Crystal, Symmetry, Case, Method, Remark, Surface energy [J/m2]
Cd3HgTe4, "P3m1, no. 156", "(11-20) face, 9.2 Å film", GGA-PBEsol, -, 0.2
In4PAs2Sb, "I-42m, no. 121", "(100) face, 6.1 Å film", GGA-PBEsol, -, 0.6
Ge3Se2Te, "P21/m, no. 11", "(010) face, 10.1 Å film", DFT-LDA, doubtful: it includes the strain energy of another functional's geometry, 0.4
YSc2Cu, "Cmcm, no. 63", "(110) face, 8.5 Å film", mBEEF, doubtful: it includes the strain energy of another functional's geometry, 1.3